crystal  symmetry  theory  remark  result
orthorhombic CrFeIr6  Pmma  PBEsol+DMFT  not the ground state  largest lasting moment of a d shell in the paramagnet 1.587 μB; largest instantaneous moment of a d shell 2.317 μB; mass enhancement of the quasiparticles 1.828
orthorhombic CoNi6Pd  Cmmm  PBEsol+DMFT  -  largest lasting moment of a d shell in the paramagnet 1.498 μB; largest instantaneous moment of a d shell 1.839 μB